LAK ΔSCF on r²SCAN geometries gives a Zn atom (with a share of the trapped electrons; neighbours O at 2.01, 2.04 and 2.08 Å; nearest metal Zn at 2.50 Å; 1.87 Å from the defect) at an O vacancy with one H 3.9 Å away (charge -1; as H on metal; the missing O was bonded to 4 Zn; the metals nearest to the vacant site are Zn at 1.6 Å, Zn at 1.8 Å, Zn at 1.9 Å, Zn at 2.1 Å and Zn at 2.9 Å) in amorphous GaZnO_x (Ga/Zn = 1/2) (remark: not checked against measurements; a learned potential made the glass; it may ionize in a larger cell; metals trap two of the electrons, and in HSE06 such forms are almost never as stable as charge +1; without the cell's charged background, about 0.2 eV higher per unit of positive charge) a ΔE_B(Zn 2p) with respect to the pristine-film Zn average of -0.30 eV.
HSE06 ΔSCF on r²SCAN geometries predicts that a Zn atom (neighbours O at 1.95, 1.97 and 1.98 Å; H at 1.66 Å; nearest metal Zn at 2.92 Å; 1.66 Å from the defect) at an O vacancy holding two H (charge +2; as one H on metal and a hydroxyl; the missing O was bonded to 1 In and 2 Zn; nearest metals Zn at 1.9 Å, Zn at 2.0 Å, In at 2.2 Å, Zn at 2.7 Å and Zn at 3.1 Å) in amorphous oxide with a metal composition of In:Ga:Zn = 5:1:6 (remark: not checked against measurements; a learned potential made the glass; without the cell's charged background, about 0.2 eV higher per unit of positive charge) has a ΔE_B(Zn 2p) with respect to the pristine-film Zn average of 0.05 eV.
r²SCAN ΔSCF predicts that a Zn atom (with a share of the trapped electrons; neighbours O at 1.96, 1.96 and 1.97 Å; H at 1.61 Å; nearest metal Zn at 2.83 Å; 1.61 Å from the defect) at an O vacancy holding one H (charge -1; as H on metal; the missing O was bonded to 2 In and 2 Zn; nearest metals Zn at 1.5 Å, In at 1.7 Å, Zn at 2.1 Å, In at 2.5 Å and In at 3.5 Å) in amorphous oxide with a metal composition of In:Ga:Zn = 2:1:3 (remark: not checked against measurements; a learned potential made the glass; it may ionize in a larger cell; metals trap two of the electrons, and in HSE06 such forms are almost never as stable as charge +1; without the cell's charged background, about 0.2 eV higher per unit of positive charge) has a ΔE_B(Zn 2p) with respect to the pristine-film Zn average of -0.34 eV.
LAK ΔSCF on r²SCAN geometries gives a Zn atom (neighbours O at 1.95, 1.96, 2.05 and 2.18 Å; H at 1.83 Å; nearest metal Zn at 2.76 Å; 1.83 Å from the defect) at an O vacancy with one H 4.6 Å away (charge -1; as H on metal; the missing O was bonded to 3 In and 1 Zn; the metals nearest to the vacant site are In at 1.7 Å, In at 2.3 Å, In at 2.5 Å, In at 2.5 Å and Zn at 3.5 Å) in amorphous InZnO_x (In/Zn = 1/1) (remark: not checked against measurements; a learned potential made the glass; it may ionize in a larger cell; metals trap two of the electrons, and in HSE06 such forms are almost never as stable as charge +1; without the cell's charged background, about 0.2 eV higher per unit of positive charge) a ΔE_B(Zn 2p) with respect to the pristine-film Zn average of -0.25 eV.